ordered Ge0.5Si5.5C (R3m), oxygen on the carbon site (site 1 of 2), 1/6 substitution / GFN1-xTB (tight binding) / density of states within about 0.4 eV of the Fermi energy: 0.210 states/eV per atom
Sr2PtNi3Sb4 (P-4m2), neutral antimony vacancy (site 2 of 3), 30-atom supercell, referenced to the pure elements / BEEF-vdW (remark: doubtful: it includes the strain energy of another functional's geometry) / energy of formation: 1.13 eV
ordered In0.625Al0.375As (Pm), neutral indium vacancy (site 2 of 5), 32-site supercell / DFT (LDA) (remark: doubtful: the moment doesn't fit the electron count, so bands are partly filled on this k-mesh) / cell spin magnetic moment: 0.672 μ_B / largest local magnetic moment (spin contribution): 0.173 μ_B
Rb2LaBiSe4 (P2/m), germanium on the bismuth site, 1/4 substitution / DFT-PBEsol / cell spin magnetic moment: 0.918 μ_B / largest local magnetic moment (spin contribution): 0.150 μ_B
Be2Hf (P6/mmm), As substituting for Be, 1 in 24 / DFT-PBEsol / ΔE_sub: -2.38 eV
Y2IrRh (P4/mmm), Pt substituting for Rh, 1 in 8 / DFT-HSE06 / ΔE_sub: -0.51 eV
K2NaCdF6 (I4/m), mercury on the cadmium site, 1/4 substitution / PET-OMat-S (machine-learned potential) / ΔE_sub: 1.78 eV
Tl2TaNbO2Br8 (P1) / HSEsol / calculated VBM–CBM gap: 1.79 eV
WCr4 (I4/m), neutral O interstitial, 25-atom cell / DFT (LDA) / density of states within about 0.4 eV of the Fermi energy: 0.918 states/eV per atom
Sc4Cu2ZnAl (R-3m), (11-20) surface, 9.3 Å film / r²SCAN+rVV10 / work function: 3.76 eV
alpha-Sr2VO4, gadolinium on the vanadium site, 1/5 substitution / DFT-PBEsol / cell parameter a: 3.881 Å / c-axis length: 12.58 Å / average nearest-neighbor distance at the 6-coordinate dopant site: 2.170 Å / volumetric strain based on volume per atom: 5.692 %
Cu3Pd5Sn3 (Cm) / DFT-HSE06 / atomic volume: 15.7 A^3/atom